Calculated properties

N on O's site in cubic Sc2O3 [Ia-3] (charge +2, C1 symmetry) was studied in r2SCAN meta-GGA, where its d(N–O) at the defect equals 1.381 Å and its net integrated spin magnetization equals 1 Bohr magnetons.
Substitutional N on the O site in c-indium(III) oxide (C1 geometry, q = +3) was studied in RPBE at r²SCAN's lattice, where its d(N–O) at the defect equals 1.282 Å.